Computed values

At the DFT (PBE) level, InScGa2O6 (R3, no. 146) (remark: doubtful: it includes the strain energy of another functional's geometry) shows a mixing energy relative to InGa3O6 and InSc3O6 in the R3 structure of 8.055 meV atom⁻¹.